crystal  system  method  remark  adsorption energy relative to that on the clean surface (positive = destabilized) [eV]
N2 adsorbed on Ru(0001) precovered with 1.9 (Cp) per nm²  1.59 nm² cell  r²SCAN+rVV10//rev-vdW-DF2  the same calculation in rev-vdW-DF2 missed its lab check on clean surfaces; the clean surface's cell may differ in width  -0.14
Rh(Me-amd)(CO)2 adsorbed on Rh(111) precovered with 6.4 CH3 per nm²  1.57 nm² cell, Me-amd: N,N'-dimethylacetamidinate  RPBE//rev-vdW-DF2  the same calculation in rev-vdW-DF2 missed its lab check on clean surfaces; a ligand is bound by another atom than usual  0.98
Mo(PF3)6 adsorbed on Mo(110) precovered with 3.4 I per nm²  1.75 nm² cell  r²SCAN+rVV10//rev-vdW-DF2  the same calculation in rev-vdW-DF2 missed its lab check on clean surfaces; a ligand is bound by another atom than usual; it binds differently on the clean surface  -0.37